Computed values

We ran r2SCAN meta-GGA on Cd2As3I (space group C2/c) (-1% equibiaxial strain in (010)) and found that its conduction-band effective mass is 0.27 m_e.
We ran GGA-PBEsol on Cd2Mg5S4Se3 (space group R3m) and found that its conduction-band effective mass is 0.21 m_e.